MACE-MPA-0 (machine-learned potential) predicts that the (110) surface of ZnV2O6 in Amm2 (5.6 Å film) has a surface energy γ of 0.4 J/m².
r²SCAN predicts that Au2Cu3InSn6(10-10) in P-3m1, No. 164 (7.4 Å film) has a surface energy γ of 0.6 J/m².
HSE gives the (11-20) surface of Mg2Pd3Sn in P-3m1 (11.3 Å film) (remark: doubtful: it includes the strain energy of another functional's geometry) a surface energy γ of 1.0 J/m².
HSE gives HfFeRhAl(110) in F-43m, No. 216 (4.3 Å film) (remark: doubtful: it includes the strain energy of another functional's geometry) a surface energy γ of 1.8 J/m².
GGA-PBEsol predicts that Ca8Mg2Rh(001) in C2/m, No. 12 (20.1 Å film) has a surface energy γ of 0.5 J/m².
r2SCAN+rVV10 gives Ag2CuAl2(10-11) in R-3m, No. 166 (9.9 Å film) (remark: doubtful: it includes the strain energy of another functional's geometry) a surface energy γ of 1.2 J/m².
GGA-PBEsol gives YMnPdSi2(100) in I-4m2, No. 119 (6.0 Å film) a surface energy γ of 2.0 J/m².
r2SCAN+D3(BJ)-ATM predicts that the (010) surface plane of SnO (tin(II) oxide) in P212121, No. 19 (8.2 Å film) has a surface energy γ of 0.6 J/m².
GGA-PBEsol gives rutile ruthenia(100) (6.7 Å film) a surface energy γ of 1.7 J/m².
r²SCAN gives the (11-20) surface of BaSn2Te3 in P-3m1 (9.2 Å film) (remark: doubtful: it includes the strain energy of another functional's geometry) a surface energy γ of 0.3 J/m².
HISS gives Pd4Au3Sn2(010) in C2/m, No. 12 (6.2 Å film) (remark: doubtful: it includes the strain energy of another functional's geometry) a surface energy γ of 1.1 J/m².
GGA-PBEsol predicts that the (110) surface of La3NTeSe in P21/m (11.4 Å film) has a surface energy γ of 0.7 J/m².